According to RPBE at r2SCAN's lattice, a nearest-neighbor N_i–S_Si pair in Si (charge state +1, Cs symmetry) has a mean distance from N to 3 Si neighbours (for the defect's N, 64-site cell, one k-point) of 1.745 Å and a mean distance from S to 3 Si neighbours (for the defect's S, 64-site cell, one k-point) of 2.333 Å. At the RPBE at r2SCAN's lattice level, a nearest-neighbor N_C–As_Si pair in 4H-SiC (4H host, defect with charge 0 and Cs point-group symmetry) shows a mean distance from N to 3 Si neighbours (for the defect's N) of 1.764 Å.